compound, symmetry, method, volume [Å³ per atom]
Sr3Rh2O9, R-3c, r²SCAN, 13
ordered Ba0.5Sr0.25Ca0.25, Immm, r²SCAN, 58
SrCa2LaPd, P4/mmm, r²SCAN, 39
Ir2ZnIn, P4/mmm, r²SCAN, 15
CaMnRhSi2, I-4m2, r²SCAN, 17
Cs2BeGeSe4, Fddd, r2SCAN+rVV10, 32
Rb2InWF6, Fm-3m, r2SCAN+U, 20
BaIn3Bi2, C2/m, r2SCAN+rVV10, 32